[HISS] NaSrRhF6 (space group P312): minimum optical phonon frequency ω_min at the Γ point (imaginary modes negative) = 66.01 cm-1